DFT results

Formula	Space group	Case	Method	Result	expt.
Hf₄ZrN₅	No. 166	-	r2SCAN meta-GGA	shear modulus 161 GPa; modulus of elasticity in tension 402 GPa	-
orthorhombic strontium zirconium oxide	No. 62	-	r2SCAN+rVV10	ΔHf -3.65 eV/atom	formation enthalpy = -1767.3 kJ/mol (298 K)
ZnGaAlO₄	No. 74	-	r2SCAN meta-GGA	average volume per atom 9.9 A^3/atom	-
Sr3Cu4Zn4	Immm	-	r2SCAN+rVV10	equilibrium crystal shape (ECS) elongation 1.01; equilibrium morphology flatness 1.054; mean surface energy of the equilibrium morphology 0.93 J m-2; energy of formation of a 5 nm nanocrystal 0.034 eV/atom; sphericity of the Wulff shape 0.95	-
sodium tetrachlorogallate	No. 19	-	r2SCAN+rVV10	ΔHf -1.69 eV/atom	-
Ta4Pd3Te16	C2/m	-	r2SCAN+rVV10	equilibrium crystal shape (ECS) elongation 1.19; equilibrium morphology flatness 2.648; fraction of the Wulff shape covered by the predominant {hkl} family 45 %; mean surface energy of the equilibrium morphology 0.37 J m-2; energy of formation of a 5 nm nanocrystal -0.279 eV/atom; sphericity of the Wulff shape 0.77	-
TiRhSi	Pnma	(210) surface	r2SCAN meta-GGA	specific surface energy 2.14 J m-2	-
Mn₃CoRu₉	No. 1	(010) face	r2SCAN meta-GGA	specific surface energy 2.40 J m-2	-
Sc6WO12	R-3	(0001) surface	band alignment (HSE06, as a correction to r2SCAN)	HSE06 CBO vs. InP 1.24 eV; HSE06 valence band offset (hole barrier) from InP 2.20 eV; HSE06 barrier min(Φe, Φh) for injection from InP at the most stable surface 1.24 eV	-
X2-yttrium monosilicate	-	-	r2SCAN meta-GGA	shear modulus 63 GPa; modulus of elasticity in tension 155 GPa	shear modulus = 47 GPa (X2, ceramic), Young's modulus = 123 GPa (X2, ceramic)
orthorhombic zinc tin nitride	No. 33	-	HSEsol	calculated E_gap 1.43 eV	-
As2TeSe6	C2/m	-	r2SCAN+D4	exfoliation energy normalised by in-plane area 20.2 meV/Å^2; exfoliation energy E_exf (dispersion term omitted) 7.41 meV/Å^2	-
Mg₄ZnO₅	No. 87	(001) face	r2SCAN meta-GGA	specific surface energy 1.04 J m-2	-
sodium cyanamide	No. 12	-	r2SCAN+rVV10, without spin-orbit coupling, at 300 K	electron DOS mass 0.71 mₑ; hole density-of-states effective mass 3.55 mₑ	-
Ta₂NbC₂	No. 15	-	r2SCAN meta-GGA	volumetric mass density 12.28 g/cm3; energy above the convex hull of competing phases 53 meV/atom; atomisation energy per atom 8.13 eV/atom; electronic density of states at the Fermi level N(EF) 0.33 per eV per atom	-
SrGaAlS₄	No. 70	-	r2SCAN meta-GGA	shear modulus 26 GPa; modulus of elasticity in tension 64 GPa	-